Simulation summary

r2SCAN+rVV10 run on monolayer SnSe in contact with PdTe2 finished: ideal work of separation (unrelaxed) = 0.417 J/m², interlayer distance = 3.14 angstrom, contact work function = 4.81 eV, ΔE_vac on adding the sheet = -0.354 eV
TASK run on ZnIn2SnO6 (Ibca) finished: calculated direct–fundamental bandgap difference (TASK) = 0.00 eV
r2SCAN+rVV10 run on GaSc5Te4 (I4/m, tetragonal) finished: shear modulus G = 41 GPa, E-modulus = 102 GPa
r²SCAN run on interface between PtGe2 and Si (111) finished: specific interfacial energy = 0.608 J/m²
r2SCAN with HSE06 band edges run on HfO2 covered by Zr3Ti (remark: a learned potential made the glass; doubtful) finished: p-type SBH = 4.31 eV
r2SCAN+rVV10 run on Pm-3m HfRu(110) on Fm-3m TaN(100) finished: interfacial work of separation = 3.64 J/m², minimum interfacial distance = 2.38 angstrom, contact potential difference Φ(HfRu) − Φ(TaN) = 1.36 eV
r2SCAN+rVV10 with HSE06 band edges run on TaAs2 (20-1) (C2/m)/SrF2 (111) (Fm-3m) interface, coincidence cell 2 (remark: this method failed a lab check: a barrier's change between two metals on one substrate) finished: n-type SBH = 3.59 eV, p-type SBH = 5.48 eV
r2SCAN+rVV10 run on AlInAs2 (001) (P-4m2) [zincblende (100)]/MoTe2 (0001) (P63/mmc) stack finished: interfacial work of separation = 0.331 J/m², minimum interfacial distance = 3.18 angstrom, interfacial dipole shift = 0.355 eV